DFT results

* Bi2CoFeO6 (P1): a test of r2SCAN+U's magnetic order (no splitting calculated) mean altermagnetic splitting in HSE06 0.000 eV
* F6Mn2V (P42/mnm, No. 136): a study of an altermagnet's splitting in HSE06 (with r2SCAN's k-mesh correction) mean altermagnetic splitting in HSE06 0.009 eV
* ferric bromide (Pnnm, No. 58): a study of an altermagnet's splitting in HSE06 (with r2SCAN+U+rVV10's k-mesh correction) mean altermagnetic splitting in HSE06 0.045 eV
* tetragonal magnesium manganite: a study of an altermagnet's splitting in HSE06 (with r2SCAN's k-mesh correction) (remark: from a coarse k-mesh) mean altermagnetic splitting in HSE06 0.085 eV
* FeLiS3Sc (Cmc21, No. 36): a test of r2SCAN+rVV10's magnetic order (no splitting calculated) mean altermagnetic splitting in HSE06 0.000 eV
* CuKMn2Sb2 (I41md, No. 109): a study of an altermagnet's splitting in HSE06 (with r2SCAN's k-mesh correction) (remark: from a coarse k-mesh) mean altermagnetic splitting in HSE06 0.116 eV
* Ca2MnFeO5 (Pmc21): a study of an altermagnet's splitting in HSE06 (with r2SCAN's k-mesh correction) (remark: from a coarse k-mesh) mean altermagnetic splitting in HSE06 0.012 eV